Simulation summary

Cs2PdTe2 (Pbam) was studied in MACE-MPA-0 (machine-learned potential), where its ΔE_f equals -0.8 eV/atom.